Simulation summary

[r2SCAN meta-GGA] Al-site Ag at the [001] symmetric tilt Σ5 (310) boundary in the L1₂ intermetallic Al3Sc, substituting for Al 0.4 Å from the boundary plane, one solute atom per 1.06 nm² (remark: not checked against measurements): impurity segregation energy with respect to a substitutional lattice site in bulk Al3Sc (negative if bound) = -0.24 eV
[RPBE] Sc-site P at the commensurate Al3Sc(111)/TiN(111) heterointerface, N-terminated on the TiN side, one solute atom per 0.87 nm², matched at 1:4 surface cells, rotated by 0°, TiN strained by -3.4% and -3.4% (remark: not checked against measurements; an idealized interface, with no sites tried inside the TiN): ΔE_seg for the lowest-energy segregation site, bulk Al3Sc substitutional reference (negative = attractive) = -0.65 eV
[r2SCAN meta-GGA] atom of copper replacing scandium at the coincidence interface joining the (111) face of Al3Sc to the (0001) face of titanium, substituting for Sc 1.3 Å from the interface plane, one solute atom per 0.87 nm², matched at 1:4 surface cells, rotated by 0°, Ti strained by -1.6% and -1.6% (remark: not checked against measurements; an idealized interface, with no sites tried inside the Ti): impurity segregation energy with respect to a substitutional lattice site in bulk Al3Sc (negative if bound) = -1.23 eV
[DFT (PBEsol)] atom of titanium replacing aluminum at the coincidence interface joining the (111) face of Al3Sc to the (0001) face of ruthenium, one solute atom per 0.87 nm², matched at 3:13 surface cells, rotated by 16.1°, Ru strained by 2.7% and 2.7% (remark: not checked against measurements; an idealized interface, with no sites tried inside the Ru): ΔE_seg for the lowest-energy segregation site, bulk Al3Sc substitutional reference (negative = attractive) = -0.58 eV